| crystal | system | functional | remark | result |
|---|---|---|---|---|
| a-InGaZnO (In:Ga:Zn = 1:4:1) | O atom (bonded to 3 Ga; 2.67 Å from the defect) at interstitial H (charge -1; as a hydroxyl; nearest metals Zn at 2.4 Å, Ga at 2.4 Å, Ga at 2.4 Å, Ga at 2.5 Å and Ga at 2.7 Å) | LAK on r2SCAN geometries | such values missed their lab check; a learned potential made the glass; metals trap two of the electrons, and in HSE06 such forms are almost never as stable as charge +1; includes a lasting rearrangement of the glass | ¹⁷O NMR quadrupolar coupling parameter C_Q 4.49 MHz |
| a-InGaZnO (In:Ga:Zn = 1:3:6) | O atom (bonded to 1 In, 2 Ga and 1 Zn; 2.73 Å from the defect) at an O vacancy (charge +2; the missing O was bonded to 1 Ga and 3 Zn; nearest metals Zn at 1.7 Å, Ga at 2.3 Å, Ga at 2.6 Å, Zn at 2.8 Å and Zn at 2.8 Å) | HSE06 on r2SCAN geometries | such values missed their lab check; a learned potential made the glass; includes a lasting rearrangement of the glass | ¹⁷O NMR quadrupolar coupling parameter C_Q 2.23 MHz |
| amorphous In-Ga-Zn oxide (In:Ga:Zn = 2:3:1) | O atom (bonded to 1 In and 2 Ga; to 2 In and 2 Ga without the defect; 3.39 Å from the defect) at interstitial H (charge +1; as a hydroxyl; nearest metals Ga at 2.3 Å, In at 2.6 Å, In at 2.7 Å, In at 2.9 Å and In at 2.9 Å) | LAK on r2SCAN geometries | such values missed their lab check; a learned potential made the glass; the sign means little, as η is near 1 | ¹⁷O NMR quadrupolar coupling parameter C_Q -4.12 MHz |
| amorphous In-Ga-Zn oxide (In:Ga:Zn = 3:1:1) | O atom (bonded to 2 In and 2 Ga; 3.82 Å from the defect) at interstitial H (charge -1; as a hydroxyl; nearest metals Ga at 2.6 Å, Ga at 2.7 Å, In at 2.7 Å, In at 2.8 Å and In at 3.2 Å) | HSE06 on r2SCAN geometries | such values missed their lab check; a learned potential made the glass; metals trap two of the electrons, and in HSE06 such forms are almost never as stable as charge +1 | ¹⁷O NMR quadrupolar coupling parameter C_Q 4.88 MHz |
| a-Ga-Zn-O (cation ratio Ga:Zn = 1:1) | O atom (bonded to 2 Ga and 1 Zn at 1.81 to 1.92 Å), no defects, quench #8 | r2SCAN with semicore states | such values missed their lab check; a learned potential made the glass | ¹⁷O NMR quadrupolar coupling parameter C_Q 5.33 MHz |
| a-InGaZnO (In:Ga:Zn = 2:1:2) | O atom (neighbours Ga at 1.87 Å (which has 4 O), In at 2.08 Å (5 O), In at 2.19 Å (6 O); 3.76 Å from the defect) at an O vacancy (charge 0; the missing O was bonded to 2 In, 1 Ga and 1 Zn; nearest metals Zn at 1.5 Å, Ga at 1.6 Å, In at 2.7 Å, In at 2.7 Å and Zn at 3.2 Å) | LAK on r2SCAN geometries | such values missed their lab check; a learned potential made the glass | ¹⁷O NMR quadrupolar coupling parameter C_Q 3.56 MHz; EFG asymmetry parameter η 0.32 |
| amorphous In-Ga oxide (In:Ga = 2:1) | O atom (bonded to 3 In and 1 Ga at 1.92 to 2.29 Å), defect-free, quenched sample 5 | r2SCAN with semicore states | such values missed their lab check; a learned potential made the glass | ¹⁷O NMR quadrupolar coupling parameter C_Q -2.98 MHz |
| amorphous Ga-Zn oxide (Ga:Zn = 1:5) | O atom (bonded to 4 Zn; 3.66 Å from the defect) at an O vacancy (charge +2; the missing O was bonded to 1 Ga and 2 Zn; nearest metals Zn at 2.0 Å, Zn at 2.7 Å, Ga at 2.7 Å, Zn at 2.8 Å and Zn at 3.0 Å) | r2SCAN | such values missed their lab check; a learned potential made the glass; includes a lasting rearrangement of the glass | ¹⁷O NMR quadrupolar coupling parameter C_Q -1.46 MHz; EFG asymmetry parameter η 0.66 |
| amorphous Ga-Zn oxide (Ga:Zn = 5:1) | O atom (bonded to 2 Ga and 2 Zn; to 2 Ga and 1 Zn without the defect; 2.42 Å from the defect) at an O vacancy with one H 2.8 Å away (charge -1; as H on metal; the missing O was bonded to 3 Ga; the metals nearest to the vacant site are Ga at 1.5 Å, Ga at 1.6 Å, Ga at 2.3 Å, Ga at 2.9 Å and Ga at 3.1 Å) | HSE06 on r2SCAN geometries | such values missed their lab check; a learned potential made the glass; metals trap two of the electrons | ¹⁷O NMR quadrupolar coupling parameter C_Q 3.30 MHz |
| Ga₂O₃ (amorphous) | O atom (bonded to 3 Ga; 3.59 Å from the defect) (the higher in coupling of 2 such) at interstitial H (charge -1; as a hydroxyl; nearest metals Ga at 2.4 Å, Ga at 2.5 Å, Ga at 2.7 Å, Ga at 2.9 Å and Ga at 3.2 Å) | r2SCAN | such values missed their lab check; a learned potential made the glass; metals trap two of the electrons; includes a lasting rearrangement of the glass | ¹⁷O NMR quadrupolar coupling parameter C_Q 3.31 MHz; EFG asymmetry parameter η 0.17 |
| a-InGaZnO (In:Ga:Zn = 1:2:1) | O atom (bonded to 1 In and 2 Ga; 2.72 Å from the defect) at an O vacancy holding one H (charge +1; as H on metal; the missing O was bonded to 2 In, 1 Ga and 1 Zn; nearest metals Zn at 2.0 Å, In at 2.2 Å, In at 2.3 Å, Ga at 2.5 Å and In at 3.3 Å) | HSE06 on r2SCAN geometries | such values missed their lab check; a learned potential made the glass | ¹⁷O NMR quadrupolar coupling parameter C_Q 6.04 MHz |
| amorphous In-Ga oxide (In:Ga = 3:1) | O atom (bonded to 3 In and 1 Ga; 3.23 Å from the defect) at an O vacancy holding one H (charge +1; as H on metal; the missing O was bonded to 4 In; nearest metals In at 2.2 Å, In at 2.3 Å, In at 2.3 Å, In at 2.4 Å and In at 3.6 Å) | r2SCAN | such values missed their lab check; a learned potential made the glass | ¹⁷O NMR quadrupolar coupling parameter C_Q -1.87 MHz; EFG asymmetry parameter η 0.69 |
| a-InGaZnO (In:Ga:Zn = 10:1:1) | O atom (bonded to 4 In; 3.53 Å from the defect) at interstitial H (charge +1; as a hydroxyl; nearest metals In at 2.5 Å, In at 2.6 Å, In at 2.6 Å, In at 2.7 Å and In at 3.2 Å) | HSE06 on r2SCAN geometries | such values missed their lab check; a learned potential made the glass; the sign means little, as η is near 1 | ¹⁷O NMR quadrupolar coupling parameter C_Q -2.49 MHz |
| amorphous In-Ga-Zn oxide (In:Ga:Zn = 4:1:1) | O atom (bonded to 4 In at 2.17 to 2.34 Å), defect-free, quenched sample 6 | r2SCAN with semicore states | such values missed their lab check; a learned potential made the glass | ¹⁷O NMR quadrupolar coupling parameter C_Q -2.72 MHz |
| amorphous In-Zn oxide (In:Zn = 1:2) | O atom (bonded to 2 In and 2 Zn; 3.47 Å from the defect) at an O vacancy holding one H (charge +1; as H on metal; the missing O was bonded to 1 In and 3 Zn; nearest metals Zn at 1.9 Å, Zn at 1.9 Å, In at 2.4 Å, Zn at 2.8 Å and In at 3.0 Å) | HSE06 on r2SCAN geometries | such values missed their lab check; a learned potential made the glass; includes a lasting rearrangement of the glass | ¹⁷O NMR quadrupolar coupling parameter C_Q 2.28 MHz |
| amorphous Ga-Zn oxide (Ga:Zn = 1:2) | O atom (bonded to 1 Ga and 2 Zn; 3.47 Å from the defect) at interstitial H (charge -1; as H on metal; nearest metals Zn at 1.6 Å, Zn at 1.7 Å, Ga at 2.5 Å, Zn at 2.9 Å and Zn at 2.9 Å) | HSE06 on r2SCAN geometries | such values missed their lab check; a learned potential made the glass; usually not the lowest form at this charge; includes a lasting rearrangement of the glass | ¹⁷O NMR quadrupolar coupling parameter C_Q 4.94 MHz |
| amorphous In-Ga-Zn oxide (In:Ga:Zn = 1:1:2) | O atom (bonded to 2 In and 1 Zn; 3.90 Å from the defect) at interstitial H (charge -1; as a hydroxyl; nearest metals Zn at 2.4 Å, In at 2.6 Å, In at 2.7 Å, Ga at 2.9 Å and Zn at 2.9 Å) | r2SCAN | such values missed their lab check; a learned potential made the glass; it may ionize in a larger cell; metals trap two of the electrons, and in HSE06 such forms are almost never as stable as charge +1; includes a lasting rearrangement of the glass | ¹⁷O NMR quadrupolar coupling parameter C_Q 3.56 MHz; EFG asymmetry parameter η 0.37 |
| amorphous In-Ga-Zn oxide (In:Ga:Zn = 1:3:2) | O atom (bonded to 1 Ga and 3 Zn; 2.65 Å from the defect) at interstitial H (charge -1; as H on metal; nearest metals Zn at 1.7 Å, Zn at 1.7 Å, Ga at 2.6 Å, Ga at 3.0 Å and Zn at 3.6 Å) | LAK on r2SCAN geometries | such values missed their lab check; a learned potential made the glass; usually not the lowest form at this charge; the sign means little, as η is near 1 | ¹⁷O NMR quadrupolar coupling parameter C_Q -3.32 MHz |
| a-InGaZnO (In:Ga:Zn = 3:1:2) | O atom (bonded to 3 In and 1 Ga; 3.85 Å from the defect) at an O vacancy holding one H (charge -1; as H on metal; the missing O was bonded to 1 In and 2 Zn; nearest metals Zn at 1.8 Å, Zn at 2.0 Å, In at 2.1 Å, In at 3.3 Å and Ga at 3.4 Å) | HSE06 on r2SCAN geometries | such values missed their lab check; a learned potential made the glass; it may ionize in a larger cell; metals trap two of the electrons, and in HSE06 such forms are almost never as stable as charge +1 | ¹⁷O NMR quadrupolar coupling parameter C_Q -2.46 MHz |
| a-InGaZnO (In:Ga:Zn = 2:2:1) | O atom (of a hydroxyl; neighbours In at 2.32 Å (which has 6 O), In at 2.34 Å (5 O), In at 2.35 Å (6 O); H at 0.989 Å; 0.99 Å from the defect) at interstitial H (charge +1; as a hydroxyl; nearest metals In at 2.7 Å, Zn at 2.9 Å, In at 3.0 Å, Zn at 3.0 Å and In at 3.0 Å) | LAK on r2SCAN geometries | such values missed their lab check; a learned potential made the glass; includes a lasting rearrangement of the glass | ¹⁷O NMR quadrupolar coupling parameter C_Q -4.66 MHz; EFG asymmetry parameter η 0.40 |
| a-InGaZnO (In:Ga:Zn = 1:1:4) | O atom (bonded to 1 In, 1 Ga and 2 Zn; 3.22 Å from the defect) at interstitial H (charge -1; as a hydroxyl; nearest metals Zn at 2.5 Å, In at 2.6 Å, Zn at 2.9 Å, In at 2.9 Å and Zn at 3.4 Å) | LAK on r2SCAN geometries | such values missed their lab check; a learned potential made the glass; metals trap two of the electrons, and in HSE06 such forms are almost never as stable as charge +1; includes a lasting rearrangement of the glass; the sign means little, as η is near 1 | ¹⁷O NMR quadrupolar coupling parameter C_Q -1.79 MHz |
| amorphous InGaZnO4 | O atom (bonded to 1 In, 1 Ga and 1 Zn; 2.79 Å from the defect) at an O vacancy holding one H (charge -1; as H on metal; the missing O was bonded to 2 In, 1 Ga and 1 Zn; nearest metals In at 1.8 Å, Zn at 1.9 Å, Ga at 2.3 Å, In at 2.6 Å and Zn at 3.0 Å) | r2SCAN | such values missed their lab check; a learned potential made the glass; it may ionize in a larger cell; metals trap two of the electrons, and in HSE06 such forms are almost never as stable as charge +1 | ¹⁷O NMR quadrupolar coupling parameter C_Q 5.19 MHz; EFG asymmetry parameter η 0.83 |
| a-In-Ga-O (cation ratio In:Ga = 1:1) | O atom (bonded to 3 Ga at 1.89 to 1.98 Å), no defects, quench #7 | r2SCAN with semicore states | such values missed their lab check; a learned potential made the glass | ¹⁷O NMR quadrupolar coupling parameter C_Q 6.04 MHz |
| a-InGaZnO (In:Ga:Zn = 2:1:3) | O atom (bonded to 1 In and 3 Zn; 3.87 Å from the defect) at interstitial H (charge -1; as a hydroxyl; nearest metals Zn at 2.2 Å, In at 2.4 Å, In at 2.6 Å, Zn at 2.7 Å and Zn at 2.8 Å) | LAK on r2SCAN geometries | such values missed their lab check; a learned potential made the glass; it may ionize in a larger cell; metals trap two of the electrons, and in HSE06 such forms are almost never as stable as charge +1; the sign means little, as η is near 1 | ¹⁷O NMR quadrupolar coupling parameter C_Q 1.55 MHz |
| a-In-Ga-O (cation ratio In:Ga = 1:5) | O atom (bonded to 1 In and 2 Ga; 3.03 Å from the defect) at an O vacancy holding one H (charge -1; as H on metal; the missing O was bonded to 1 In and 2 Ga; nearest metals Ga at 1.3 Å, Ga at 2.0 Å, In at 2.2 Å, Ga at 3.5 Å and Ga at 3.6 Å) | LAK on r2SCAN geometries | such values missed their lab check; a learned potential made the glass; metals trap two of the electrons, and in HSE06 such forms are almost never as stable as charge +1 | ¹⁷O NMR quadrupolar coupling parameter C_Q 3.91 MHz |
| amorphous In2O3 | O atom (bonded to 3 In; 3.51 Å from the defect) at an O vacancy (charge 0; the missing O was bonded to 4 In; nearest metals In at 1.7 Å, In at 2.2 Å, In at 2.3 Å, In at 2.6 Å and In at 3.8 Å) | r2SCAN | such values missed their lab check; a learned potential made the glass; it may ionize in a larger cell; includes a lasting rearrangement of the glass | ¹⁷O NMR quadrupolar coupling parameter C_Q 2.85 MHz; EFG asymmetry parameter η 0.85 |
| amorphous In-Zn oxide (In:Zn = 5:1) | O atom (bonded to 4 In; 3.90 Å from the defect) at an O vacancy (charge 0; the missing O was bonded to 3 In; nearest metals In at 1.7 Å, In at 1.8 Å, In at 2.1 Å, In at 3.5 Å and In at 3.8 Å) | LAK on r2SCAN geometries | such values missed their lab check; a learned potential made the glass; it may ionize in a larger cell; the sign means little, as η is near 1 | ¹⁷O NMR quadrupolar coupling parameter C_Q -2.02 MHz |
| amorphous In-Ga-Zn oxide (In:Ga:Zn = 3:2:1) | O atom (bonded to 2 In and 2 Ga; 3.51 Å from the defect) at an O vacancy with two H 2.1 and 4.1 Å away (charge +2; as one H on metal and a hydroxyl; the missing O was bonded to 1 In and 2 Ga; the metals nearest to the vacant site are Ga at 2.4 Å, In at 2.5 Å, Ga at 2.6 Å, In at 3.2 Å and In at 3.3 Å) | LAK on r2SCAN geometries | such values missed their lab check; a learned potential made the glass | ¹⁷O NMR quadrupolar coupling parameter C_Q -2.72 MHz |
| a-In-Ga-O (cation ratio In:Ga = 1:2) | O atom (bonded to 1 In and 2 Ga; to 2 In and 1 Ga without the defect; 3.66 Å from the defect) at an O vacancy (charge 0; the missing O was bonded to 2 In and 1 Ga; nearest metals Ga at 1.6 Å, In at 1.7 Å, In at 2.7 Å, In at 2.9 Å and Ga at 3.4 Å) | HSE06 on r2SCAN geometries | such values missed their lab check; a learned potential made the glass; the sign means little, as η is near 1 | ¹⁷O NMR quadrupolar coupling parameter C_Q -4.94 MHz |
| a-InGaZnO (In:Ga:Zn = 5:1:6) | O atom (bonded to 3 In; 3.08 Å from the defect) at an O vacancy (charge 0; the missing O was bonded to 2 In and 2 Zn; nearest metals In at 1.7 Å, Zn at 1.7 Å, In at 2.4 Å, Zn at 2.7 Å and Zn at 3.1 Å) | HSE06 on r2SCAN geometries | such values missed their lab check; a learned potential made the glass | ¹⁷O NMR quadrupolar coupling parameter C_Q 4.67 MHz |
| a-Ga-Zn-O (cation ratio Ga:Zn = 2:1) | O atom (bonded to 3 Ga; 2.49 Å from the defect) at an O vacancy with one H 2.0 Å away (charge -1; as H on metal; the missing O was bonded to 2 Ga and 2 Zn; the metals nearest to the vacant site are Ga at 1.5 Å, Zn at 1.6 Å, Ga at 2.0 Å, Zn at 2.7 Å and Zn at 2.8 Å) | r2SCAN | such values missed their lab check; a learned potential made the glass; metals trap two of the electrons; the sign means little, as η is near 1 | ¹⁷O NMR quadrupolar coupling parameter C_Q -6.13 MHz; EFG asymmetry parameter η 0.94 |